Simulation summary

With DFT-r2SCAN, we obtain for vanadium dioxide(R) a maximum atomic magnetic moment μ_max of 0.89 μ_B, a saturation magnetization of 0.40 T, an absolute spin polarisation at the Fermi level of 100 % and an energy gain of the FM state over the most stable alternative spin configuration of 20 meV per magnetic atom.
Calculations on orthorhombic Ca-Y-Ni compound CaYNi4 [Immm, #71] with DFT-r2SCAN (remark: the magnetic order is undecided) yield a maximum atomic magnetic moment μ_max of 0.18 μ_B, a saturation magnetization of 0.00 T, an absolute spin polarisation at the Fermi level of 0.00 % and an energy gain of the FM state over the most stable alternative spin configuration of -1 meV per magnetic atom.
With r2SCAN+U, we obtain for monoclinic Ni13FeO14 (nickel iron oxide) [C2/m, #12] a maximum atomic magnetic moment μ_max of 3.41 μ_B and an energy gain of the FM state over the most stable alternative spin configuration of -104 meV per magnetic atom.
Calculations on monoclinic Tc3Mo2WRbCsSb3Se3 [P21/m, #11] with r2SCAN+rVV10 (remark: the magnetic order is undecided) yield a maximum atomic magnetic moment μ_max of 0.20 μ_B, a saturation magnetization of 0.01 T, an absolute spin polarisation at the Fermi level of 53 % and an energy gain of the FM state over the most stable alternative spin configuration of 0.0 meV per magnetic atom.
With DFT-r2SCAN, we obtain for AuCrTe4 [P21/c] a maximum atomic magnetic moment μ_max of 3.14 μ_B, a saturation magnetization of 0.00 T, an absolute spin polarisation at the Fermi level of 0.00 % and an energy gain of the FM state over the most stable alternative spin configuration of -10 meV per magnetic atom.
With DFT-r2SCAN, we obtain for tetragonal Sm-Y-Pt-Pb compound Sm3Y2Pt2Pb [P-42m, #111] (remark: 4f moments left out) a maximum atomic magnetic moment μ_max of 0.06 μ_B, a saturation magnetization of 0.02 T, an absolute spin polarisation at the Fermi level of 0.00 % and an energy gain of the FM state over the most stable alternative spin configuration of 8 meV per magnetic atom.
Calculations on cubic Cr-Mn compound CrMn [Pm-3m, #221] with DFT-r2SCAN yield a maximum atomic magnetic moment μ_max of 3.72 μ_B, a saturation magnetization of 0.30 T and an absolute spin polarisation at the Fermi level of 2 %.
Calculations on orthorhombic NdVO3 (neodymium vanadium oxide) [Pnma, #62] with DFT-r2SCAN (remark: 4f moments left out) yield a maximum atomic magnetic moment μ_max of 1.43 μ_B and an energy gain of the FM state over the most stable alternative spin configuration of -23.2 meV per magnetic atom.
With DFT-r2SCAN, we obtain for rhombohedral MnTi3Te6 (manganese titanium telluride) [R-3, #148] a maximum atomic magnetic moment μ_max of 4.25 μ_B, a saturation magnetization of 0.13 T, an absolute spin polarisation at the Fermi level of 84 % and an energy gain of the FM state over the most stable alternative spin configuration of 11 meV per magnetic atom.
With DFT-r2SCAN, we obtain for LaZrAs [P4/nmm] (remark: the magnetic order is undecided) a maximum atomic magnetic moment μ_max of 0.23 μ_B, a saturation magnetization of 0.00 T, an absolute spin polarisation at the Fermi level of 0.00 % and an energy gain of the FM state over the most stable alternative spin configuration of -1 meV per magnetic atom.
Calculations on trigonal Mg2VO3 (magnesium vanadium oxide) [P-3m1, #164] with r2SCAN+U yield a maximum atomic magnetic moment μ_max of 2.18 μ_B, a saturation magnetization of 0.00 T and an energy gain of the FM state over the most stable alternative spin configuration of -272 meV per magnetic atom.
With DFT-r2SCAN, we obtain for tetragonal Sc-Ni compound ScNi3 [P41212, #92] a maximum atomic magnetic moment μ_max of 0.44 μ_B, a saturation magnetization of 0.13 T, an absolute spin polarisation at the Fermi level of 31 % and an energy gain of the FM state over the most stable alternative spin configuration of 5 meV per magnetic atom.
Calculations on monoclinic Ni-Pd compound Ni7Pd5 [C2/m, #12] with DFT-r2SCAN yield a maximum atomic magnetic moment μ_max of 1.03 μ_B, a saturation magnetization of 0.57 T, an absolute spin polarisation at the Fermi level of 72 % and an energy gain of the FM state over the most stable alternative spin configuration of 22 meV per magnetic atom.
Calculations on triclinic HfMnCu6Sb6F42 [P-1, #2] with DFT-r2SCAN (remark: the magnetic order is undecided) yield a maximum atomic magnetic moment μ_max of 4.04 μ_B, a saturation magnetization of 0.01 T, an absolute spin polarisation at the Fermi level of 100 % and an energy gain of the FM state over the most stable alternative spin configuration of -1 meV per magnetic atom.
With r2SCAN+U, we obtain for rhombohedral ZnNiMn3O8 (zinc nickel manganese oxide) [R-3m, #166] a maximum atomic magnetic moment μ_max of 2.70 μ_B, a saturation magnetization of 0.58 T and an energy gain of the FM state over the most stable alternative spin configuration of -18 meV per magnetic atom.
With DFT-r2SCAN, we obtain for hexagonal ErHfN2 (erbium hafnium nitride) [P63/mmc, #194] (remark: 4f moments left out; the magnetic order is undecided) a maximum atomic magnetic moment μ_max of 0.06 μ_B, a saturation magnetization of 0.05 T and an absolute spin polarisation at the Fermi level of 22 %.
With DFT-r2SCAN, we obtain for monoclinic Ti8O15 (titanium oxide) [C2/m, #12] (remark: the magnetic order is undecided) a maximum atomic magnetic moment μ_max of 0.27 μ_B, a saturation magnetization of 0.03 T, an absolute spin polarisation at the Fermi level of 44 % and an energy gain of the FM state over the most stable alternative spin configuration of 0.0 meV per magnetic atom.
Calculations on trigonal Cr3H3SiCO6 [P-3, #147] with r2SCAN+U+rVV10 yield a maximum atomic magnetic moment μ_max of 2.39 μ_B, a saturation magnetization of 0.00 T and an energy gain of the FM state over the most stable alternative spin configuration of -80 meV per magnetic atom.
Calculations on rhombohedral InMg4Te30O65 [R-3, #148] with DFT-r2SCAN (remark: the magnetic order is undecided) yield a maximum atomic magnetic moment μ_max of 0.02 μ_B, a saturation magnetization of 0.01 T and an absolute spin polarisation at the Fermi level of 20 %.
With DFT-r2SCAN, we obtain for Cu3HfTa3O12 [R3] (remark: the magnetic order is undecided) a maximum atomic magnetic moment μ_max of 0.62 μ_B, a saturation magnetization of 0.11 T and an energy gain of the FM state over the most stable alternative spin configuration of 0.0 meV per magnetic atom.
Calculations on LiLa2CoO6 [P21/c] with DFT-r2SCAN (remark: the magnetic order is undecided) yield a maximum atomic magnetic moment μ_max of 1.40 μ_B, a saturation magnetization of 0.21 T and an energy gain of the FM state over the most stable alternative spin configuration of 0.5 meV per magnetic atom.
With DFT-HSE06, we obtain for triclinic Lu2MnRhO6 (lutetium manganese rhodium oxide) [P-1, #2] a maximum atomic magnetic moment μ_max of 3.30 μ_B, a saturation magnetization of 0.00 T and an energy gain of the FM state over the most stable alternative spin configuration of -3 meV per magnetic atom.
Calculations on monoclinic VP2O6 [C2/c, #15] with DFT-r2SCAN yield a maximum atomic magnetic moment μ_max of 2.20 μ_B, a saturation magnetization of 0.00 T and an energy gain of the FM state over the most stable alternative spin configuration of -79 meV per magnetic atom.
Calculations on orthorhombic cerium gallate (CeGaO3) [Pnma, #62] with r2SCAN+U (remark: the magnetic order is undecided) yield a maximum atomic magnetic moment μ_max of 0.95 μ_B, a saturation magnetization of 0.20 T and an energy gain of the FM state over the most stable alternative spin configuration of 0.0 meV per magnetic atom.